Calculated properties

gas-phase silylation Ti(N(CH3)2)2Cl2 + Si2H6 → Ti(N(CH3)2)(SiH3)Cl2 + SiH3N(CH3)2 by ωB97X-D3(BJ) => reaction entropy at 298 K and 1 bar 16.4 J/(mol K), zero-point contribution to the reaction enthalpy 2.3 kJ/mol